Ta2WS5Se in Cm, No. 8 by HSE06+D3(BJ) => average DOS within approximately ±0.2 eV of the Fermi level 0.434 states/eV per atom
Ti3Ir2Ge3 in P-62m, No. 189, (10-10) surface plane, 6.1 Å thick film by r²SCAN+SOC => average DOS within approximately ±0.2 eV of the Fermi level 0.759 states/eV per atom
HfIr2Zn in Fm-3m, No. 225, (110) surface plane, 4.4 Å thick film by DFT-PBEsol (remark: doubtful) => average DOS within approximately ±0.2 eV of the Fermi level 0.549 states/eV per atom
Nb5Te in Cmmm, No. 65, (010) surface plane, 6.9 Å thick film by DFT-PBEsol => average DOS within approximately ±0.2 eV of the Fermi level 1.393 states/eV per atom
Ca2ScPd3, (101) slab, approximately 10 Å thick, indexed in the ordered unit cell, with Sr on the outermost Ca sites by MVS => average DOS within approximately ±0.2 eV of the Fermi level 0.604 states/eV per atom
HfMoAs in P-62m, No. 189, (10-10) surface plane, 6.1 Å thick film by r²SCAN+SOC => average DOS within approximately ±0.2 eV of the Fermi level 0.711 states/eV per atom
Zr2TaRh in P4/mmm, No. 123 by vdW-DF3-opt2 => average DOS within approximately ±0.2 eV of the Fermi level 0.889 states/eV per atom, mean magnitude of the group velocity on the Fermi surface 3.615 10⁵ m/s
V4W5 in C2/m, (001) surface, 19.5 Å film by hybrid DFT (HSE06) => average DOS within approximately ±0.2 eV of the Fermi level 0.569 states/eV per atom
Co2ZnGe in P4/mmm, No. 123 by optB86b-vdW => average DOS within approximately ±0.2 eV of the Fermi level 0.611 states/eV per atom, mean magnitude of the group velocity on the Fermi surface 2.604 10⁵ m/s
Mg2RhSi in P6_3/mmc, No. 194 by HISS => average DOS within approximately ±0.2 eV of the Fermi level 0.178 states/eV per atom
RuPdO4, (010) slab, approximately 10 Å in thickness, {110}-oriented in the parent tetragonal frame, nitrogen in place of the outermost oxygen by DFT-PBEsol => average DOS within approximately ±0.2 eV of the Fermi level 0.485 states/eV per atom
BaIr4In6 in I-42m, No. 121, (100) surface plane, 10.5 Å thick film by hybrid DFT (HSE06) => average DOS within approximately ±0.2 eV of the Fermi level 0.458 states/eV per atom